Computed values

* 2H-AlN, complex formed by a vacant N site and the H interstitial, defect charge -2, Cs point symmetry: PBEsol at r2SCAN's lattice mean distance from H to 2 Al neighbours (for the defect's H) 1.643 Å